AlAs by DD-r2SCANH with spin-orbit coupling -> calculated energy gap 2.26 eV [experiment: band gap 2.16 eV (approximate)]
CuB2C8N8 (C2/m, #12) by r2SCAN+rVV10 -> calculated energy gap 1.63 eV
Mg$_2$Rh$_5$SiB$_2$ (P4/mbm) by r2SCAN -> calculated energy gap 0.00 eV
Cs$_2$Pb$_2$Se$_3$ (C2/c) by G0W0 with spin-orbit coupling -> calculated energy gap 1.70 eV
Mg$_3$Nb$_6$O$_{11}$ (P$\bar{3}$m1) by HSE06 -> calculated energy gap 1.22 eV
CaPd$_3$P$_{16}$F$_{48}$ (R3m) by HSE06 -> calculated energy gap 1.37 eV
ZnGeTeO$_6$ (P4$_2$nm) by HSE06 -> calculated energy gap 2.65 eV
K$_2$Ag$_2$GeS$_4$ (Fddd) by HSE06 -> calculated energy gap 2.80 eV